Calculated properties

triclinic perovskite BiNiO$_3$ | r2SCAN+U | phonon mean free path at 50% cumulative lattice thermal conductivity at 300 K (BTE, r2SCAN+U): 42.8 nm | four-phonon contribution to the total scattering rate of heat-carrying phonons at 300 K (BTE, r2SCAN+U): 6.4 %
Bi2Fe2Al2O9 (Pbam) | r2SCAN+U | phonon mean free path at 50% cumulative lattice thermal conductivity at 300 K (BTE, r2SCAN+U): 96.7 nm | four-phonon contribution to the total scattering rate of heat-carrying phonons at 300 K (BTE, r2SCAN+U): 7.2 %
Cu$_2$Fe$_2$Ge$_4$O$_{13}$ (P2$_1$/m) | r2SCAN+U | phonon mean free path at 50% cumulative lattice thermal conductivity at 300 K (BTE, r2SCAN+U): 25.1 nm | four-phonon contribution to the total scattering rate of heat-carrying phonons at 300 K (BTE, r2SCAN+U): 18.5 %
Ni2GeO4 (Fd-3m) | r2SCAN+U | phonon mean free path at 50% cumulative lattice thermal conductivity at 300 K (BTE, r2SCAN+U): 183.3 nm | four-phonon contribution to the total scattering rate of heat-carrying phonons at 300 K (BTE, r2SCAN+U): 3.0 % | r2SCAN+U isotope effect P = κ$_{pure}$/κ$_{nat}$ − 1 on the lattice thermal conductivity at 300 K: 3.4 %
ZnNiGeO$_4$ (P4$_1$22) | r2SCAN+U | phonon mean free path at 50% cumulative lattice thermal conductivity at 300 K (BTE, r2SCAN+U): 179.8 nm | four-phonon contribution to the total scattering rate of heat-carrying phonons at 300 K (BTE, r2SCAN+U): 3.0 %
Co$_2$FeO$_4$ (Imma) | r2SCAN+U | phonon mean free path at 50% cumulative lattice thermal conductivity at 300 K (BTE, r2SCAN+U): 190.2 nm | four-phonon contribution to the total scattering rate of heat-carrying phonons at 300 K (BTE, r2SCAN+U): 3.4 % | fraction of bulk lattice thermal conductivity retained at a grain size of 50 nm (300 K, r2SCAN+U): 30.6 %
NiSeO$_4$ (Cmcm) | r2SCAN+U | phonon mean free path at 50% cumulative lattice thermal conductivity at 300 K (BTE, r2SCAN+U): 38.4 nm | four-phonon contribution to the total scattering rate of heat-carrying phonons at 300 K (BTE, r2SCAN+U): 4.0 %
melilite-type K$_2$CoV$_2$O$_7$ | r2SCAN+U | phonon mean free path at 50% cumulative lattice thermal conductivity at 300 K (BTE, r2SCAN+U): 8.5 nm | four-phonon contribution to the total scattering rate of heat-carrying phonons at 300 K (BTE, r2SCAN+U): 30.6 % | r2SCAN+U isotope effect P = κ$_{pure}$/κ$_{nat}$ − 1 on the lattice thermal conductivity at 300 K: 0.4 %
Cu$_2$Al$_6$O$_5$(BO$_3$)$_4$ (Cm) | r2SCAN+U | phonon mean free path at 50% cumulative lattice thermal conductivity at 300 K (BTE, r2SCAN+U): 49.8 nm | four-phonon contribution to the total scattering rate of heat-carrying phonons at 300 K (BTE, r2SCAN+U): 8.6 %
YMoO3 (Pnma) | r2SCAN+U | phonon mean free path at 50% cumulative lattice thermal conductivity at 300 K (BTE, r2SCAN+U): 2.2 nm | four-phonon contribution to the total scattering rate of heat-carrying phonons at 300 K (BTE, r2SCAN+U): 29.0 % | fraction of bulk lattice thermal conductivity retained at a grain size of 50 nm (300 K, r2SCAN+U): 85.9 %
BiMnVO$_5$ (P-1) | r2SCAN+U | phonon mean free path at 50% cumulative lattice thermal conductivity at 300 K (BTE, r2SCAN+U): 38.8 nm | four-phonon contribution to the total scattering rate of heat-carrying phonons at 300 K (BTE, r2SCAN+U): 7.4 %
Ca3Mg2Fe(CO3)6 (P-1) | r2SCAN+U | phonon mean free path at 50% cumulative lattice thermal conductivity at 300 K (BTE, r2SCAN+U): 19.4 nm | four-phonon contribution to the total scattering rate of heat-carrying phonons at 300 K (BTE, r2SCAN+U): 14.6 %
Mg3Mn2O7 (Cmc21) | r2SCAN+U | phonon mean free path at 50% cumulative lattice thermal conductivity at 300 K (BTE, r2SCAN+U): 35.4 nm | four-phonon contribution to the total scattering rate of heat-carrying phonons at 300 K (BTE, r2SCAN+U): 13.6 %
Mg$_3$NiO$_4$ (Pm-3m) | r2SCAN+U | phonon mean free path at 50% cumulative lattice thermal conductivity at 300 K (BTE, r2SCAN+U): 198.6 nm | four-phonon contribution to the total scattering rate of heat-carrying phonons at 300 K (BTE, r2SCAN+U): 6.0 %
Fe2TiO5 (Cmcm) | r2SCAN+U | phonon mean free path at 50% cumulative lattice thermal conductivity at 300 K (BTE, r2SCAN+U): 87.1 nm | four-phonon contribution to the total scattering rate of heat-carrying phonons at 300 K (BTE, r2SCAN+U): 7.9 % | fraction of bulk lattice thermal conductivity retained at a grain size of 50 nm (300 K, r2SCAN+U): 48.6 %
BiCo$_2$BP$_2$O$_{10}$ (P2$_1$/m) | r2SCAN+U | phonon mean free path at 50% cumulative lattice thermal conductivity at 300 K (BTE, r2SCAN+U): 39.1 nm | four-phonon contribution to the total scattering rate of heat-carrying phonons at 300 K (BTE, r2SCAN+U): 6.1 %
MnTeO$_3$ (Pnma) | r2SCAN+U | phonon mean free path at 50% cumulative lattice thermal conductivity at 300 K (BTE, r2SCAN+U): 12.8 nm | four-phonon contribution to the total scattering rate of heat-carrying phonons at 300 K (BTE, r2SCAN+U): 8.0 %
Li$_2$Cu$_5$Si$_4$O$_{14}$ (P-1) | r2SCAN+U | phonon mean free path at 50% cumulative lattice thermal conductivity at 300 K (BTE, r2SCAN+U): 41.0 nm | four-phonon contribution to the total scattering rate of heat-carrying phonons at 300 K (BTE, r2SCAN+U): 9.6 %
Li$_4$Ni$_3$Mn(PO$_4$)$_4$ (Pm) | r2SCAN+U | phonon mean free path at 50% cumulative lattice thermal conductivity at 300 K (BTE, r2SCAN+U): 15.9 nm | four-phonon contribution to the total scattering rate of heat-carrying phonons at 300 K (BTE, r2SCAN+U): 8.4 %
K$_2$Ni$_3$Ge$_5$O$_{14}$ (P-1) | r2SCAN+U | phonon mean free path at 50% cumulative lattice thermal conductivity at 300 K (BTE, r2SCAN+U): 12.1 nm | four-phonon contribution to the total scattering rate of heat-carrying phonons at 300 K (BTE, r2SCAN+U): 19.0 %
NiSn(BO3)2 (R-3) | r2SCAN+U | phonon mean free path at 50% cumulative lattice thermal conductivity at 300 K (BTE, r2SCAN+U): 66.3 nm | four-phonon contribution to the total scattering rate of heat-carrying phonons at 300 K (BTE, r2SCAN+U): 3.3 %
Na$_4$NiSb$_2$O$_8$ (P2$_1$/c) | r2SCAN+U | phonon mean free path at 50% cumulative lattice thermal conductivity at 300 K (BTE, r2SCAN+U): 31.6 nm | four-phonon contribution to the total scattering rate of heat-carrying phonons at 300 K (BTE, r2SCAN+U): 11.0 %
CrTaO$_4$ (C2/m) | r2SCAN+U | phonon mean free path at 50% cumulative lattice thermal conductivity at 300 K (BTE, r2SCAN+U): 117.5 nm | four-phonon contribution to the total scattering rate of heat-carrying phonons at 300 K (BTE, r2SCAN+U): 3.2 %
CaCoTi(PO$_4$)$_3$ (R3c) | r2SCAN+U | phonon mean free path at 50% cumulative lattice thermal conductivity at 300 K (BTE, r2SCAN+U): 5.2 nm | four-phonon contribution to the total scattering rate of heat-carrying phonons at 300 K (BTE, r2SCAN+U): 32.1 %
Ag$_2$Cu$_2$O$_3$ (I4$_1$/amd) | r2SCAN+U | phonon mean free path at 50% cumulative lattice thermal conductivity at 300 K (BTE, r2SCAN+U): 11.9 nm | four-phonon contribution to the total scattering rate of heat-carrying phonons at 300 K (BTE, r2SCAN+U): 14.9 %
O'3-NaNiO$_2$ (C2/m) | r2SCAN+U | phonon mean free path at 50% cumulative lattice thermal conductivity at 300 K (BTE, r2SCAN+U): 18.6 nm | four-phonon contribution to the total scattering rate of heat-carrying phonons at 300 K (BTE, r2SCAN+U): 8.0 %
sarcopside-type Ni$_3$(PO$_4$)$_2$ (P2$_1$/c) | r2SCAN+U | phonon mean free path at 50% cumulative lattice thermal conductivity at 300 K (BTE, r2SCAN+U): 48.5 nm | four-phonon contribution to the total scattering rate of heat-carrying phonons at 300 K (BTE, r2SCAN+U): 3.5 %
wolframite-type MnMoO$_4$ | r2SCAN+U | phonon mean free path at 50% cumulative lattice thermal conductivity at 300 K (BTE, r2SCAN+U): 11.5 nm | four-phonon contribution to the total scattering rate of heat-carrying phonons at 300 K (BTE, r2SCAN+U): 5.8 %
PbVO3 (P4mm) | r2SCAN+U | phonon mean free path at 50% cumulative lattice thermal conductivity at 300 K (BTE, r2SCAN+U): 83.8 nm | four-phonon contribution to the total scattering rate of heat-carrying phonons at 300 K (BTE, r2SCAN+U): 9.1 %
CaNi(CO$_3$)$_2$ (R-3) | r2SCAN+U | phonon mean free path at 50% cumulative lattice thermal conductivity at 300 K (BTE, r2SCAN+U): 25.6 nm | four-phonon contribution to the total scattering rate of heat-carrying phonons at 300 K (BTE, r2SCAN+U): 10.1 %
NiHfF$_6$ (R-3) | r2SCAN+U | phonon mean free path at 50% cumulative lattice thermal conductivity at 300 K (BTE, r2SCAN+U): 13.8 nm | four-phonon contribution to the total scattering rate of heat-carrying phonons at 300 K (BTE, r2SCAN+U): 14.4 %
CaMg30VO32 (P4/mmm) | r2SCAN+U | phonon mean free path at 50% cumulative lattice thermal conductivity at 300 K (BTE, r2SCAN+U): 169.1 nm | four-phonon contribution to the total scattering rate of heat-carrying phonons at 300 K (BTE, r2SCAN+U): 3.4 %